C₁₂H₉CdN₃O₄ (#2) by r2SCAN+rVV10 → electron effective mass along a direction 3° from [001] 1.9 m0, electron effective mass at 7° from [110] 7.8 m0
C₁₂H₂₅Cl₃CuN₄ (#146) by HSE06 hybrid DFT → calculated lowest direct bandgap 3.31 eV
Fe1 Rh1 Ti2 (#123) by r2SCAN meta-GGA → zz component of the Ti electric-field-gradient tensor in its principal axis system -0.54 ×10²¹ V/m², η of the EFG at Ti 0.05, magnitude of the Ti quadrupole coupling constant 3.22 MHz, maximum titanium nuclear quadrupole resonance (NQR) frequency 0.690 MHz, zz component of the Fe electric-field-gradient tensor in its principal axis system -1.82 ×10²¹ V/m², η of the EFG at Fe 0.00
Ce3 Hf1 K3 S8 (#166) by r2SCAN+rVV10 → magnetisation μ_0M 0.027 T
Pd2 Zn1 Zr3 (#123) by r2SCAN meta-GGA → ρλ along the worst axis 14.0 ×10⁻¹⁶ Ω m²
Zn2NI (Pnma) by r2SCAN with spin–orbit coupling → VB spin splitting 0.00 meV, linear spin-splitting coefficient for holes 0.00 eV Å, SOC-induced conduction-band spin splitting 0.00 meV, CB spin-splitting coefficient α 0.00 eV Å
Au2 Cu1 (#139) by r2SCAN meta-GGA → E_form 0.0 eV atom⁻¹
Bi1 Se1 Te1 Tl1 (#160) by r2SCAN+rVV10 → effective hole mass parallel to the ab plane 0.17 m0, hole effective mass along [001] 0.27 m0
C4 Co1 Cs1 O4 (#82) by r2SCAN shifted to the HSE06 gap → index of refraction at 589 nm for light polarized perpendicular to the c-axis 1.83, refractive index at 589 nm for light polarized along c 1.87
Mg1 Ru1 Sn1 Zr1 (#216) by r2SCAN shifted to the HSE06 gap → α at 589 nm (direct transitions only) 10 per μm, theoretical maximum power conversion efficiency of a 0.5 μm thick solar cell from direct absorption 27.9 %
Rb2Sc2USe6 (C2/m) by HSE06 hybrid DFT → calculated lowest direct bandgap 2.42 eV
Br2 Cu1 O2 Sr2 (#139) by r2SCAN+U+rVV10 → net magnetic moment μ 0.0 μ_B/atom
N4 Pt1 Sr8 (#166) by r2SCAN+rVV10 → real dielectric function ε_1(633 nm) 6.0, absorptive part ε_2 of the complex permittivity for 633 nm light 5.9
Au2 F7 Rb1 (#15) by r2SCAN meta-GGA → electron effective mass m* 3.00 m0
Ag5 Cu2 (#12) by r2SCAN meta-GGA → ε_2^inter(3 eV) 3.9, ε_2^inter(5 eV) 4.0
Li1 Mn1 S8 Sc4 (#8) by r2SCAN meta-GGA → volume per atom 21 A^3/atom